Calculated properties

Task: estimate the PW91 result for SiGe (space group I-4m2).
Answer: formation energy 0.02 eV/atom

Task: estimate the PBE result for TiNi2Al (space group Fm-3m).
Answer: formation energy -0.62 eV/atom

Q: What does PBE give for Co2PtPdNi4 (space group Pmmm) (remark: doubtful: it includes the strain energy of another functional's geometry)?
A: The formation energy is 0.02 eV/atom.

Task: estimate the vdW-DF-cx result for Nb2IrNiSi2 (space group R-3m).
Answer: formation energy -0.15 eV/atom

Task: estimate the PBE+U result for AgFeSbO4 (space group P4322).
Answer: formation energy -1.40 eV/atom

Task: estimate the AM05 result for NbAl2 (space group Fddd) (remark: doubtful: it includes the strain energy of another functional's geometry).
Answer: formation energy -0.15 eV/atom

Q: What does PBEsol give for Zn6Te5Se (space group P31m)?
A: The formation energy is -0.43 eV/atom.

Task: estimate the MACE-MPA-0 (machine-learned potential) result for NaKTaNbO6 (space group R3).
Answer: formation energy -2.68 eV/atom

Task: estimate the PET-OMAD-S (machine-learned potential) result for HgZnSSe (space group R3m).
Answer: formation energy -0.45 eV/atom

Task: estimate the PET-MAD-S 1.6 (machine-learned potential) result for Na6LiAgS4 (space group C2/m).
Answer: formation energy -1.17 eV/atom

Q: What does PET-OMAD-S (machine-learned potential) give for ZnPb4Se4S4 (space group R3m)?
A: The formation energy is -0.15 eV/atom.

Q: What does PBEsol give for Cs2Ge2Cl3Br3 (space group Cm) (remark: doubtful: it includes the strain energy of another functional's geometry)?
A: The formation energy is -1.34 eV/atom.

Task: estimate the rev-vdW-DF2 result for Hf4Al2CN (space group P-3m1) (remark: doubtful: it includes the strain energy of another functional's geometry).
Answer: formation energy -0.97 eV/atom

Q: What does r²SCAN give for GaAlPSb (space group P3m1)?
A: The formation energy is -0.38 eV/atom.

Task: estimate the PET-OMat-S (machine-learned potential) result for SrVP2 (space group I4/mmm).
Answer: formation energy -0.75 eV/atom

Task: estimate the LDA result for In3GaSe3S (space group P3m1) (remark: doubtful: it includes the strain energy of another functional's geometry).
Answer: formation energy -0.51 eV/atom

Task: estimate the PBE result for Ta4MnP (space group P4/mcc).
Answer: formation energy -0.35 eV/atom

Task: estimate the r2SCAN+rVV10 result for 1T-FeCl2 (1T-type starting structure, octahedral coordination) (remark: doubtful: it includes the strain energy of another functional's geometry).
Answer: formation energy -1.11 eV/atom
Measurements on FeCl2 (lawrencite, R-3m) find a formation enthalpy of -341.8 kJ/mol (298 K).

Task: estimate the PBE+D3 result for In2GaAlSe6 (space group P-6m2) (remark: doubtful: it includes the strain energy of another functional's geometry).
Answer: formation energy -0.48 eV/atom

Q: What does PBE+U give for NiSn2O5 (space group Cmcm)?
A: The formation energy is -1.83 eV/atom.

Task: estimate the PET-OMat-S (machine-learned potential) result for RuCuAl (space group F-43m).
Answer: formation energy 0.22 eV/atom

Task: estimate the PBEsol result for SrRuN2 (space group P4/nmm) (remark: doubtful: it includes the strain energy of another functional's geometry).
Answer: formation energy -0.21 eV/atom

Task: estimate the PBE result for InAlB2P4 (space group R3m).
Answer: formation energy -0.05 eV/atom

Q: What does r²SCAN give for Ba2TiMoO6 (space group Fm-3m) (remark: doubtful: it includes the strain energy of another functional's geometry)?
A: The formation energy is -3.01 eV/atom.